| Formula | Case | Method | Remark | ¹¹⁵In quadrupole coupling C_Q (eQV_zz/h) [MHz] |
|---|---|---|---|---|
| amorphous oxide of In and Ga in the atomic ratio 1:1 | In atom (bonded to 5 O at 2.10 to 2.24 Å), no defects, quench #4 | LAK on r2SCAN geometries | such values missed their lab check, which had only other elements; a learned potential made the glass | 235 |